DFT results

Lead incorporated on the indium sublattice in 3R-InCuO2 (1-in-7 replacement) was studied in DFT (PBE), where its ΔE_sub equals 1.8 eV. Within DFT (PBE), chlorine incorporated on the sulfur sublattice in B1 PbS (1-in-16 replacement) is found to have a ΔE_sub of -0.2 eV. Lead incorporated on the aluminum sublattice in AlGa3N4 in Pm (1-in-4 replacement) was studied in DFT (PBE) (remark: doubtful: it includes the strain energy of another functional's geometry), where its ΔE_sub equals 5.6 eV. Vanadium incorporated on the zirconium sublattice in ZrTiS3Se in P3m1 (1-in-4 replacement) was studied in rev-vdW-DF2 (remark: doubtful), where its ΔE_sub equals 2.4 eV. Antimony incorporated on the sulfur sublattice (site 2 of 3) in Cd4S3Te in P3m1 (1-in-12 replacement) was studied in WC (remark: doubtful: it includes the strain energy of another functional's geometry), where its ΔE_sub equals 2.3 eV. Tungsten incorporated on the niobium sublattice in MoNbN2 in Pmm2 (1-in-8 replacement) was studied in PET-OMat-S (machine-learned potential), where its ΔE_sub equals 1.8 eV. Lead incorporated on the tin sublattice in Si2GeSn in P-6m2 (1-in-8 replacement) was studied in DFT (PBEsol), where its ΔE_sub equals 0.7 eV. Arsenic incorporated on the phosphorus sublattice in NbP in I4_1md ((001)-oriented, in-plane biaxial strain of -2%, 1 of 18 sites doped) was studied in PET-OMAD-S (machine-learned potential), where its ΔE_sub equals 0.8 eV. Within optB86b-vdW, iridium incorporated on the nickel sublattice in B20 NiSi in P2_13 (1-in-16 replacement) (remark: doubtful: it includes the strain energy of another functional's geometry) is found to have a ΔE_sub of -0.3 eV. Cl substituting for S (next to 3 Zr) in ZrVS4 in P-6m2 (under +1% of biaxial strain in the (0001) plane, 1 in 16) was studied in DFT (LDA) (remark: doubtful: it includes the strain energy of another functional's geometry), where its ΔE_sub equals -1.1 eV. Within DFT (PBE), bismuth incorporated on the magnesium sublattice in FeMg2SrH8 in P-3m1 (1-in-6 replacement) is found to have a ΔE_sub of 3.8 eV. Phosphorus incorporated on the nitrogen sublattice (next to 1 Ti and 5 Zr) in TiZr3N4 in P4/mmm (1-in-16 replacement) was studied in DFT (LDA) (remark: doubtful: it includes the strain energy of another functional's geometry), where its ΔE_sub equals 4.4 eV. Within DFT (PBEsol), Ti substituting for In (site 2 of 2) in In3GaP4 in Amm2 (1 in 12) is found to have a ΔE_sub of -0.1 eV. Within r2SCAN+D3(BJ), As substituting for Se (site 4 of 4) in Hf2ZrS2Se4 in Cm (1 in 12) is found to have a ΔE_sub of 2.4 eV. Within DFT (PBEsol), B substituting for Si in SiGe3O8 in C2 (1 in 4) is found to have a ΔE_sub of 4.0 eV. Within DFT (r2SCAN), aluminum incorporated on the silicon sublattice (site 2 of 3) in TaSiC2 in P3m1 (1-in-12 replacement) is found to have a ΔE_sub of 0.5 eV. Iodine incorporated on the tellurium sublattice in WSeTe in P6_3mc (1-in-8 replacement) was studied in PBE+D3(BJ), where its ΔE_sub equals 0.9 eV. Carbon incorporated on the aluminum sublattice in AlRe3 in Cmcm (1-in-6 replacement) was studied in PET-OMAD-S (machine-learned potential), where its ΔE_sub equals 3.0 eV. Within SevenNet-0 (machine-learned potential), Al substituting for Si in Mg2SiO4 in Fd-3m (1 in 4) is found to have a ΔE_sub of 1.5 eV. Within DFT (PBE), aluminum incorporated on the zinc sublattice in ZnMgF4 in Cmmm (-2% (001) epitaxial strain ({001} in tetragonal indexing), dopant fraction 1/4) is found to have a ΔE_sub of -1.4 eV. Pt substituting for Co in ScCo2Si2 in I4/mmm (1 in 10) was studied in DFT (PBEsol), where its ΔE_sub equals -0.3 eV. Within DFT (PBE), zinc incorporated on the gallium sublattice in GaN (1-in-18 replacement) (remark: doubtful: it includes the strain energy of another functional's geometry) is found to have a ΔE_sub of 2.1 eV. Within PBE+D3(BJ), iodine incorporated on the selenium sublattice (site 4 of 4) in ZrHfSe4 in P-3m1 (1-in-24 replacement) is found to have a ΔE_sub of 0.0 eV. Within DFT (LDA), Zn substituting for In in InAl2N2As in I-4m2 (1 in 5) is found to have a ΔE_sub of -0.7 eV.